Calculations on CsBaP [P4/nmm] with hybrid DFT (HSE06) yield a heat of formation of -0.75 eV/atom.

With mBEEF, we obtain for monoclinic Sn3TiTeSe7 [Cm] (remark: doubtful: so small a gap may close between the k-points) a calculated bandgap energy of 0.04 eV.

Calculations on Al4CO4 [Cmc21] with evGW0@r2SCAN yield a calculated direct gap Eg,dir of 6.512 eV and a median optical transition energy E_med of 12.03 eV.

With DFT-PBEsol, we obtain for orthorhombic WMo2CrC4 [Imm2] (ordered, space group Imm2, 67% unlike pairs) a heat of formation of -0.15 eV/atom.

With MACE-MPA-0 (machine-learned potential), we obtain for cubic La6C2SnSb [Fm-3m] a compression modulus of 58 GPa.

With hybrid DFT (HSE06), we obtain for orthorhombic Cs2K4I5Br [Amm2] an electron effective mass m* of 0.37 m0.

Calculations on Cu2CdSnSeS3 [P1] with DFT (r2SCAN) (remark: doubtful: the gap is so narrow that the bands may be inverted) yield a hole effective mass (harmonic mean over directions) of 0.425 m0.

With PET-OMat-S (machine-learned potential), we obtain for Ni6Cu5Al [Immm] a mean atomic volume of 11.3 Å³ per atom.